{"formula": "WC", "sg": "P-6m2", "case": "Pt migration by the vacancy mechanism, on C's site, paired with a vacancy of C, rich limits set by the pure elements or spontaneous vacancies, ignoring other compounds", "xc": "r2SCAN", "remark": "this method missed its lab check; an upper bound; diffusion in real samples may be far faster", "W-rich activation energy for diffusion via equilibrium vacancies [eV]": 5.24, "C-rich activation energy for diffusion via equilibrium vacancies [eV]": 5.70}
{"formula": "Ni2Al3", "sg": "P-3m1", "case": "Ti diffusing by the vacancy mechanism, substitutional on the Ni site, paired with a Ni vacancy, chemical potentials limited by the elemental phases or spontaneous vacancy formation, competing compounds neglected", "xc": "PBEsol on r²SCAN geometries", "remark": "the same calculation in r2SCAN missed its lab check; an upper bound; diffusion in real samples may be far faster", "Ni-rich activation energy for diffusion via equilibrium vacancies [eV]": 3.07, "Al-rich activation energy for diffusion via equilibrium vacancies [eV]": 1.52}